Calculated properties

DFT-r2SCAN predicts that a Zn atom (bonded to 4 O; 3.62 Å from the defect) at an O vacancy (charge +2; the missing O was bonded to 1 In, 2 Ga and 1 Zn; nearest metals In at 2.4 Å, Ga at 2.5 Å, Zn at 2.5 Å, Ga at 2.7 Å and Ga at 3.3 Å) in low-density amorphous structure of InGaZnO4 at 5.53 grams per cubic centimetre (remark: such values missed their lab check; a learned potential made the glass) has a zinc-67 quadrupolar coupling C_Q of -23.0 MHz and a quadrupole asymmetry parameter η of 0.50.